formula  case  theory  remark  result
tetragonal (P42/nmc) HfO2 with Ti on 12.5% of the cation sites  clamped to the polar phase's (111) plane at 0% biaxial strain, in its own lowest orientation, one quasi-random Hf28Ti4O64 cell  r2SCAN+rVV10  the tetragonal cell is distorted, and is tetragonal only on average  average Born effective charge of Ti 5.18 e; average Born effective charge of Hf 5.26 e; average Born effective charge of O -2.63 e
Ti-doped t-Hf0.5Zr0.5O2 (P42/nmc, 6.25% Ti on cation sites)  clamped to the polar phase's (111) plane at -1% biaxial strain, in its own lowest orientation, one quasi-random Hf15Zr15Ti2O64 cell  r2SCAN+rVV10  the tetragonal cell is distorted, and is tetragonal only on average  average Born effective charge of Ti 5.08 e; average Born effective charge of Hf 5.28 e; average Born effective charge of Zr 5.34 e; average Born effective charge of O -2.65 e
m-phase ZrO2 (P21/c) with a titanium content of 6.25% of all cations  stress-free, one quasi-random Zr30Ti2O64 cell  r2SCAN+rVV10  -  average Born effective charge of Ti 5.18 e; average Born effective charge of Zr 5.32 e; average Born effective charge of O -2.66 e
Ti-doped t-ZrO2 (P42/nmc, 6.25% Ti on cation sites)  clamped to the polar phase's (001) plane at -2% biaxial strain, in its own lowest orientation, one quasi-random Zr30Ti2O64 cell  r2SCAN+rVV10  -  average Born effective charge of Ti 5.15 e; average Born effective charge of Zr 5.44 e; average Born effective charge of O -2.71 e